Computed values

According to HSE06, B₂BeS₄ (I4̄, No. 82) has a calculated least direct gap of 3.30 eV.
At the HSEsol level, AuP₃Si₂ (Cc, No. 9) shows an energy of formation of -0.18 eV per atom.
At the r²SCAN level, Ac₂CuSbTe₅ (Pnma, No. 62) shows a volume of 32.7 Å³ per atom.
According to r²SCAN, CaO₄Rh₂ (Pnma, No. 62) has a density of 6.79 g/cm³, an energy above competing phases of -45 meV/atom and a cohesive energy of 5.12 eV/atom.
At the r2SCAN+U level, CuGe₂O₆Pb (Pbca, No. 61) (remark: the magnetic order is undecided) shows a largest atomic moment of 0.73 μB, a magnetisation of 0.00 T and a lead of parallel spins over the best other order of 0.0 meV per magnetic atom.
According to r2SCAN+rVV10, the (213̄0) facet of KSe₃Ta (P6₃/mmc, No. 194) has a work function of 5.23 eV.
At the r²SCAN level, Dy₃GaSn₄ (P6̄, No. 174) shows a density of 8.42 g/cm³, an energy above competing phases of 50 meV/atom and a states at Fermi level of 0.25 per eV per atom.
According to HSE06, with r2SCAN's spin-orbit correction, monoclinic As₂Zn (wavelength: 850, thickness: 600, diameter: 5, bias: 1.2, gap: HSE06, bands: hse06) has a calculated band gap in the photodiode of 0.90 eV.
According to r2SCAN, static, by perturbation theory, ordered Cs₂Te₁.₅Se₀.₅S (Pm, No. 6) has a largest static d for like polarisations of 174.14 pm/V and a powder-averaged static d of 78.15 pm/V.
According to r²SCAN, the (112̄) facet of B₄NiV₄ (C2/m, No. 12) (nonmagnetic calculation) has a surface energy of 3.69 J/m².
At the PBEsol level, Ca₅RhSm₂ (C2/m, No. 12) shows a bulk modulus of 23 GPa.
At the r²SCAN level, Ga₄Te₁₁Zn₉ (Pm, No. 6) shows a calculated band gap of 0.39 eV.